Simulation summary

r2SCAN+rVV10 predicts that KNdS2 (R-3m, rhombohedral) has an average on-site force constant of K of 39 N/m, an average on-site force constant of Nd of 131 N/m and an average on-site force constant of S of 89 N/m. r²SCAN gives YAP (yttrium monoaluminate) an average on-site force constant of Y of 241 N/m, an average on-site force constant of Al of 322 N/m and an average on-site force constant of O of 230 N/m. r2SCAN+rVV10 gives C8H10O8P2U (P21/c, monoclinic) an average on-site force constant of U of 774 N/m, an average on-site force constant of H of 224 N/m, an average on-site force constant of C of 771 N/m, an average on-site force constant of P of 932 N/m and an average on-site force constant of O of 342 N/m. r2SCAN+rVV10 gives SnGe2Se3 (P3m1, trigonal) an average on-site force constant of Sn of 70 N/m, an average on-site force constant of Ge of 58 N/m and an average on-site force constant of Se of 71 N/m. r2SCAN+rVV10 predicts that Cu2CdSiTe2Se2 (Fmm2, orthorhombic) has an average on-site force constant of Cu of 66 N/m, an average on-site force constant of Cd of 78 N/m, an average on-site force constant of Si of 195 N/m, an average on-site force constant of Te of 143 N/m and an average on-site force constant of Se of 131 N/m. r2SCAN+U gives Sr2ScMoO6 (P21/c, monoclinic) an average on-site force constant of Sr of 99 N/m, an average on-site force constant of Sc of 262 N/m, an average on-site force constant of Mo of 502 N/m and an average on-site force constant of O of 176 N/m. r2SCAN+rVV10 gives Ba2BeP2 (Ibam, orthorhombic) an average on-site force constant of Ba of 70 N/m, an average on-site force constant of Be of 85 N/m and an average on-site force constant of P of 93 N/m. r²SCAN predicts that β-iron tetraphosphide has an average on-site force constant of Fe of 318 N/m and an average on-site force constant of P of 247 N/m.